Calculated properties

oxygen vacancy with added chlorine near the interface between Si4O5N2 and (001) silicon, depth in a-Si4O5N2 = 0.3 Å, relative to interface 1; r2SCAN (remark: one site in one model; the passivant doesn't stay bonded at the defect; its depth differs with its charge; the same calculation in HSE06 missed its lab check); transition level above valence band of Si (0/-1): 0.53 eV
CH3CH2OH* → CH3CHOH* + H* on Rh(111) precovered with 3.0 PF3/nm², surface cell area 1.01 nm²; rev-vdW-DF2 (remark: this method missed its lab check on clean surfaces' barriers; any barrier to entering the layer is left out); energy of the transition state relative to the gas-phase reactant: -0.24 eV
tetragonal HfO2:Y,V (P42/nmc, 6.25% Y and 6.25% V relative to all cations), no applied stress, one SQS realization with cell contents Hf28Y2V2O64; PBEsol (remark: not checked against measurements; the tetragonal cell is distorted, and is tetragonal only on average); calculated band gap (counting any defect levels): 2.35 eV
baddeleyite (zirconia), Ta_Zr–Sc_Zr, charge -1, spin 1/2, about C1 symmetry, nucleus: Ta with 7 O at 2.02 to 2.24 Å, part of the defect and with the most spin; DD-PBE0 on HSE06 geometries (remark: transition-metal guests' couplings missed their lab check; the orbital term is left out, and may be large; the isotropic part lacks core polarization); axial ¹⁸¹Ta hyperfine coupling b (A∥ = a + 2b): 67.9 MHz
hexagonal gallium nitride, V_Ga–Ge_Ga, net magnetization 2 μB (q = 0), 1 μB (q = -1); DD-r²SCAN (remark: such values missed their lab check); emission width at 0 K (electron capture at charge 0): 0.42 eV
reaction Sc(Me-amd)Cp2* → Sc(CH3NC(CH3)NCH2)Cp2* + H* on Sc/Si-terminated ScSi(010) (axes c < a < b), Me-amd: N,N'-dimethylacetamidinate; harmonic transition-state theory on r²SCAN+rVV10//rev-vdW-DF2 (remark: the same calculation in rev-vdW-DF2 missed its lab check on barriers; an adsorbate's ring lies on the surface, and has nearly left its metal; further bonds break past the saddle); log10 of the forward rate constant in s⁻¹ (200 °C): 2.7; log10 of the forward rate constant in s⁻¹ (300 °C): 4.6; log10 of the forward rate constant in s⁻¹ (400 °C): 5.9; log10 of the backward rate constant in s⁻¹ (300 °C, per site at unit coverages): 2.7
monoclinic hafnium oxide (P21/c, monoclinic), S_O–Ba_Hf, q = +2, 3-coordinate O site, point group C1; HSE06 at r²SCAN's lattice; mean distance from S to 2 O neighbours (for the defect's S): 1.622 Å
amorphous mixed oxide of indium, gallium and zinc in the atomic proportions 5:1:6, Zn atom (bonded to 4 O at 1.92 to 2.25 Å), quenched structure 7, no defects; r²SCAN with semicore states (remark: such values missed their lab check; a learned potential made the glass); quadrupole coupling C_Q of ⁶⁷Zn: -33.3 MHz
reaction Pt(CH2)(CH3)(cod)* → Pt(CH3)(cod)* + CH2* on Pt(111), cod: 1,5-cyclooctadiene; RPBE//rev-vdW-DF2 (remark: this method puts whole depositions too far uphill; an adsorbate's ring lies on the surface, and has nearly left its metal); reaction energy (each species adsorbed separately): -0.63 eV
α-Al2O3 (R-3c), C on O's site, charge +4; r2SCAN (remark: such values missed their lab check; metastable, as the same atoms form a lower defect); initial-state O 1s binding-energy shift from the perfect crystal (one atom 1.7 Å from the defect's centre): 4.93 eV; initial-state O 1s binding-energy shift from the perfect crystal (one atom 1.9 Å from the defect's centre): 4.85 eV; initial-state O 1s binding-energy shift from the perfect crystal (one atom 2.3 Å from the defect's centre): 2.24 eV; initial-state O 1s binding-energy shift from the perfect crystal (one atom 2.6 Å from the defect's centre, the lower in value of 2 sorts there): 1.75 eV; initial-state O 1s binding-energy shift from the perfect crystal (one atom 2.6 Å from the defect's centre, the higher in value of 2 sorts there): 2.12 eV; initial-state O 1s binding-energy shift from the perfect crystal (one atom 2.7 Å from the defect's centre): 1.59 eV
clean Cu(111) surface, C atom (bonded to 3 H and C; one of 2 alike) of intact adsorbed acetylacetone (enol), at a coverage of 1.14/nm²; RPBE ΔSCF on r²SCAN+rVV10 geometries (remark: not checked against measurements); core-level C 1s binding-energy shift (relative to C bonded to 3 H and C in gaseous Hacac, a mean over 2 such atoms, after adding the adsorbate-free surface's work function): -1.38 eV
Ga-Zn-O in the amorphous phase (Ga:Zn at. ratio 1:5), O atom (bonded to 4 Zn at 1.93 to 2.04 Å), quenched structure 5, no defects; r²SCAN with semicore states (remark: such values missed their lab check; a learned potential made the glass); quadrupole coupling C_Q of ¹⁷O: 1.71 MHz
ZrO2 (orthorhombic, Pca21, polar) with 3.12% of the anions replaced by N and 3.12% by H, polarization flipped uniformly in a stress-free Zr32O60N2H2 cell, polar layers and nonpolar spacers trading roles; LDA (remark: the same calculation in r2SCAN+rVV10 missed its lab check; real films switch at far lower fields); intrinsic coercive field from the path's steepest slope (forward): 10.0 MV/cm; intrinsic coercive field from the path's steepest slope (backward): 6.6 MV/cm
reaction NH* → H* + N* on Al/Co-terminated CoAl(110) precovered with 14.3 Al per nm², surface cell area 0.91 nm²; r²SCAN+rVV10//rev-vdW-DF2 (remark: not checked against measurements; the surface itself rearranges; the slab's lower magnetic state isn't used); reaction energy (each species adsorbed separately): 0.03 eV
gaseous WCl5(NEt2), name: pentachloro(diethylamido)tungsten; r²SCAN-D4//ωB97X-D3(BJ) (remark: not checked against measurements; the ion is at best metastable); adiabatic ionization energy: 8.37 eV
As2Se3 glass, reaction As-Se + NH3 → As-NH2 + H-Se of one molecule with one As-Se bond, single reaction site picked for a low TS: breaking bond 2.46 Å, first shell of attacked As 3 Se, first shell of leaving Se 2 As, angle at leaving atom 91°; r²SCAN+rVV10 (remark: a learned potential made the glass); calculated gap of the cell at Γ (before the molecule comes): 1.53 eV; calculated gap of the cell at Γ (with the molecule beside it, before it reacts): 1.51 eV; calculated gap of the cell at Γ (at the transition state): 1.39 eV; calculated gap of the cell at Γ (in the product): 1.47 eV
SiO2/Si3N4 stack, N atom (bonded to 1 H at 1.01 Å and 2 Si at 1.70 Å; 3.1 Å from the defect's centre; 4.2 Å into the amorphous Si3N4 from the interface) at a Si dangling bond (backed by three N) with added Br (charge 0; 2.6 Å into the amorphous Si3N4 from the interface) in a stack; PBEsol ΔSCF on HSE06 geometries (remark: atoms' shifts narrowly missed their lab check; one small model of the interface); core-level N 1s binding-energy shift (relative to the same atom without the defect): -0.40 eV; initial-state part of the N 1s shift (relative to the same atom without the defect): -0.31 eV; final-state (screening) part of the N 1s shift (relative to the same atom without the defect): -0.09 eV
bare rutile TiO2(110), ordered monolayer of the thiol C11H22S (R-SH → RS* + H*, R = undec-10-enyl, H* on a surface anion), 5.23 molecules per nm², 2 per cell; rev-vdW-DF2 (remark: this kind of calculation missed its lab check; sensitive to the slab's thickness; such changes were mostly too negative; not every molecule is bonded to the surface; protons moved, so the layer isn't quite the equation's product); change in work function on coating (the step in the vacuum level, with no band bending): -0.59 eV
the sublimation Zr2(C7H17N2O)2(OiPr)6(s) → Zr2(C7H17N2O)2(OiPr)6(g) (C7H17N2O has SMILES CN(C)CC([O-])CN(C)C), molecular crystal, space group C2/c, 4 formula units per primitive cell, an ordered model of a disordered crystal; r²SCAN+rVV10//rev-vdW-DF2 (remark: the same calculation in rev-vdW-DF2 missed its lab check on differences between like compounds); static sublimation energy (no vibrations): 199.3 kJ/mol; sublimation enthalpy at 298 K (estimated as the static energy minus 2RT): 194.4 kJ/mol
interstitial Si near the interface of SiO2 on Si(001) (model 3), on the amorphous SiO2 side of interface 1 at 2.3 Å, 2 O + 2 Si neighbours in the +2 state and 3 Si in the -2 state; HSE06 (remark: one site in one model; one charge is only metastable; includes a wider rearrangement of the stack; the defect moves or rebonds away from this site; not converged with the cell's size; its depth differs with its charge; this method missed its lab check); transition level above valence band of Si (0/-2): 2.50 eV; transition level below conduction band of Si (0/-2): -1.37 eV; transition level above valence band of amorphous SiO2 (0/-2): 5.95 eV; transition level below conduction band of amorphous SiO2 (0/-2): 1.53 eV
HfZrO4 (HZO) (Pc, monoclinic), H_i–Ta_Hf, net magnetization 0 μB (q = +2), 1 μB (q = +1); HSE06 (remark: one charge is never the lowest (negative U); the pair isn't bound at some charges; such energies were too low in their lab check); vertical emission energy if radiative (electron capture at charge +2): 0.30 eV; vertical photoionization energy (electron release from charge +1): 2.10 eV
amorphous mixed oxide of indium, gallium and zinc in the atomic proportions 2:1:2, Ga atom (bonded to 4 O; 3.86 Å from the defect) at an O vacancy holding one H (charge +1; as H on metal; the missing O was bonded to 1 In, 1 Ga and 1 Zn; nearest metals Ga at 1.7 Å, In at 2.3 Å, Zn at 2.4 Å, In at 3.3 Å and Zn at 3.3 Å); r2SCAN (remark: such values missed their lab check; a learned potential made the glass); quadrupole coupling C_Q of ⁷¹Ga: 27.0 MHz; field-gradient asymmetry η: 0.12
wurtzite aluminum nitride, V_N–Sc_Al, most stable configuration of each charge state; DD-r²SCAN (remark: not checked against measurements); transition level above valence band (0/-1): 4.74 eV; pressure coefficient of the transition level's height above the valence band (0/-1): 9 meV/GPa; pressure coefficient of the transition level's depth below the conduction band (0/-1): 35 meV/GPa
α-cristobalite SiO2(101) with 4.9 single silanols per nm², reaction O-WCl4* + AlEt3 → O-WEtCl3* + AlEt2Cl (ligand swap with a co-reactant; following O-H* + WCl5 → O-WCl4* + HCl; the grafted W is bonded to one O and one OH of the surface), 1.63 nm² cell; transition-state theory on r²SCAN+rVV10 (remark: not checked against measurements; a lower path may exist; the products lie above the transition state); log10 of the rate constant of crossing the barrier in s⁻¹ (from the adsorbed state, 100 °C): 9.9; log10 of the rate constant of crossing the barrier in s⁻¹ (from the adsorbed state, 200 °C): 10.4; log10 of the rate constant of crossing the barrier in s⁻¹ (from the adsorbed state, 300 °C): 10.7; log10 of the rate constant of crossing the barrier in s⁻¹ (from the adsorbed state, 400 °C): 10.9
metal-ferroelectric-metal stack of (001)-oriented P4mm PbTiO3 and Au(001) electrodes at zero bias, 17 cation planes, terminated by PbO, fcc Au electrodes lattice-matched to the film by strain, abrupt single-domain supercell; LDA on r²SCAN+rVV10 geometries (remark: the same calculation in HSE06 missed its lab check; the electrode is strained by up to 5.7%; a band edge may be pinned at the Fermi level); electron barrier (interface that the polarization points away from): 1.26 eV; electron barrier (interface that the polarization points toward): 0.25 eV; hole barrier (interface that the polarization points away from): 0.31 eV; hole barrier (interface that the polarization points toward): 1.33 eV
wet-etch step in which aqueous HF2⁻ breaks the Nb-O bond of the Nb2O5 cluster model NbO(OH)2-ONbO(OH)2, 1 M etchant, 3 more waters treated explicitly, bond from the metal to the incoming group forms first; ωB97M-V/C-PCM//B3LYP-D4 (remark: this method missed its lab check; in ωB97M-V/SMD it lies below a neighboring minimum, so is no barrier from that side; includes the metal's uptake of water; the metal may hold too few waters; forms with a further bridge, which can be much lower, were left out); Gibbs energy of the first transition state relative to the separated reactants (Nb-F forms and H transfer, 25 °C): -58.9 kJ/mol
reaction Ir(acac)(CO)2* + O* → Ir(acac)(CO)* + CO2* on Ir(111) precovered with 7.4 O per nm², 1.61 nm² cell, acac: acetylacetonate; harmonic transition-state theory on optB88-vdW//rev-vdW-DF2 (remark: the same calculation in rev-vdW-DF2 missed its lab check on clean surfaces' barriers; the barrier may be too low, as DFT didn't follow the whole path; may be too fast, as any rise to the separated fragments isn't counted); log10 of the forward rate constant in s⁻¹ (200 °C, per site at unit coverages): -2.6; log10 of the forward rate constant in s⁻¹ (300 °C, per site at unit coverages): 0.4; log10 of the forward rate constant in s⁻¹ (400 °C, per site at unit coverages): 2.6
otherwise H-terminated Si(001)-2×1, band of the antisymmetric Si-H stretch of SiH3 bonded to Si (2 modes per cell) at the reacting site after the step SiH3Cl(g) → SiH3* + Cl* (at the two atoms of one dimer (bare Si and bare Si)), cell area 2.4 nm²; rev-vdW-DF2 (remark: not checked against measurements; the product may have lower forms); infrared intensity (per cell, field normal to the surface): 9.5 km/mol
In-Zn-O in the amorphous phase (In:Zn at. ratio 1:2), O atom (bonded to 4 Zn; 3.09 Å from the defect) at an O vacancy (charge 0; the missing O was bonded to 1 In and 3 Zn; nearest metals Zn at 1.6 Å, In at 1.6 Å, Zn at 2.2 Å, Zn at 2.8 Å and In at 3.3 Å); r2SCAN (remark: such values missed their lab check; a learned potential made the glass; it may ionize in a larger cell); quadrupole coupling C_Q of ¹⁷O: 1.33 MHz; field-gradient asymmetry η: 0.75
gas-phase dissociation AsMe2(NEt2) → AsMe(NEt2) + CH3; B2GP-PLYP-D3(BJ)//ωB97X-D3(BJ) (remark: not checked against measurements); bond dissociation energy at 0 K: 2.50 eV
reactant complex (RC) for the abstraction Al(C2H5)3(g) + O(g) → Al(C2H4)(C2H5)2(g) + OH(g), triplet state; ωB97X-D3(BJ); C-H distance (bond that the reaction breaks): 1.10 Å; C-H Mayer bond order (bond that the reaction breaks): 0.96; O-H distance (bond that the reaction forms): 2.93 Å; O-H Mayer bond order (bond that the reaction forms): 0.00
As vacancy with added F near the Al2O3/As-terminated In0.5Ga0.5As(001) interface, 1.1 Å deep in In0.5Ga0.5As, interface 1, top As-terminated In0.5Ga0.5As(001)/Al2O3 interface; HSE06 (remark: one site in one model; not checked against measurements); passivation reaction energy (negative if exothermic) exchanging atoms with F2 molecules (Fermi level at mid-gap of In0.5Ga0.5As): -4.71 eV; passivation reaction energy (negative if exothermic) from HF, releasing 1/2 H2 (Fermi level at mid-gap of In0.5Ga0.5As): -1.80 eV